Computed values

Compound; Space group; System; Functional; Remark; Result
diyttrium dioxide sulfide (Y₂O₂S); C2/c, monoclinic; -; PBEsol; without LO-TO splitting; top optical phonon 574 cm-1
Hf2Sn3S10; P-3m1; +3.6% shear strain between [11-20] and [0001]; r²SCAN+D3(BJ); -; "mean distance to the nearest neighbour 2.553 Å; shortest distance from Sn to its first shell of neighbours 2.560 Å; longest distance from Sn to its first shell of neighbours 2.571 Å"
C4 Ti1 W3; P-6m2, hexagonal; -; LDA (VWN); -; "density of states within about 0.2 eV of the Fermi level 0.498 states/eV per atom; largest spin moment on one atom 0.001 μB"
Al1 B1 N2; P-4m2, tetragonal; under 5 GPa; r²SCAN; -; "lattice constant a 2.784 Å; lattice constant c 4.092 Å; density 3.446 g/cm³; mean distance to the nearest neighbour 1.685 Å; shortest distance from B to its first shell of neighbours 1.638 Å; longest distance from B to its first shell of neighbours 1.638 Å"
Ba1 Pt2 Zn2; I4/mmm, tetragonal; under +3.38% shear between [100] and [001]; PET-OMAD-S (machine-learned potential); -; lowest optical phonon at the zone centre (negative if imaginary) 64.55 cm⁻¹
AuGeAs2; C2/m; at 10 GPa; AM05; -; volume 17.7 Å³/atom
CsAuZrF6; C2; -; HSE06+BSE; -; binding energy of the lowest direct exciton 3.199 eV
Au2 Cs1 P1 Se4; I222, orthorhombic; under 1.5 GPa; HISS; without LO-TO splitting; top optical phonon 469 cm-1